Calculated properties

Within r2SCAN, lead sulfide (PbS) in P2₁/m is found to have a formation enthalpy of -0.54 eV atom⁻¹. Experimentally, PbS (Fm-3m) has a formation enthalpy of -100.4 kJ/mol (298 K). Pd3Ge in Pnma was studied in r2SCAN, where its formation enthalpy equals -0.44 eV atom⁻¹. Cu1 La3 Sn3 Zn2 in P-62m was studied in r2SCAN, where its formation enthalpy equals -0.70 eV atom⁻¹. Within r²SCAN+rVV10, Br1 Cl1 Fr5 I3 in R3m is found to have a formation enthalpy of -1.88 eV atom⁻¹.